Calculated properties

## ruthenium (P6_3/mmc, no. 194), Cu-B pair (Cu on Ru's site and interstitial B), supercell size: 96 sites
r2SCAN results
remark: not checked against measurements; only an order of magnitude, with no vibrational entropy
base-10 logarithm of the mass-action constant for pair formation at 100 °C (dilute solution, concentrations per host atom): 4.0
base-10 logarithm of the mass-action constant for pair formation at 400 °C (dilute solution, concentrations per host atom): 2.6

## molybdenum (Im-3m, no. 229), Ag-O pair (Ag on Mo's site and interstitial O), supercell size: 108 sites
PBEsol on rescaled r2SCAN geometries results
remark: not checked against measurements; the interaction reaches far, so further shells and periodic images may matter; only an order of magnitude, with no vibrational entropy
base-10 logarithm of the mass-action constant for pair formation at 100 °C (dilute solution, concentrations per host atom): 8.6
base-10 logarithm of the mass-action constant for pair formation at 400 °C (dilute solution, concentrations per host atom): 5.0

## rhodium (Fm-3m, no. 225), Ti-O pair (Ti on Rh's site and interstitial O), supercell size: 108 sites
RPBE on rescaled r2SCAN geometries results
remark: not checked against measurements; the interaction reaches far, so further shells and periodic images may matter; only an order of magnitude, with no vibrational entropy
base-10 logarithm of the mass-action constant for pair formation at 100 °C (dilute solution, concentrations per host atom): 11.4
base-10 logarithm of the mass-action constant for pair formation at 400 °C (dilute solution, concentrations per host atom): 6.6

## nickel monosilicide (Pnma, no. 62), F-O pair (F off-centre on a vacant Si site and O off-centre on a vacant Ni site), MnP prototype, 96 atoms in the defect-free supercell
r2SCAN results
remark: not checked against measurements; may include binding to the vacancies beside the guests; the two sharing one site, which wasn't tried, may be lower; the interaction reaches far, so further shells and periodic images may matter; only an order of magnitude, with no vibrational entropy
base-10 logarithm of the mass-action constant for pair formation at 100 °C (dilute solution, concentrations per host atom): 13.7
base-10 logarithm of the mass-action constant for pair formation at 400 °C (dilute solution, concentrations per host atom): 7.8

## nickel monoaluminide (Pm-3m, no. 221), Cl-O pair (Cl on Ni's site and O off-centre on a vacant Ni site), CsCl prototype, 108 atoms in the defect-free supercell
RPBE on rescaled r2SCAN geometries results
remark: not checked against measurements; may include binding to the vacancy beside O; the two sharing one site, which wasn't tried, may be lower; the interaction reaches far, so further shells and periodic images may matter; only an order of magnitude, with no vibrational entropy
base-10 logarithm of the mass-action constant for pair formation at 100 °C (dilute solution, concentrations per host atom): 8.3
base-10 logarithm of the mass-action constant for pair formation at 400 °C (dilute solution, concentrations per host atom): 5.0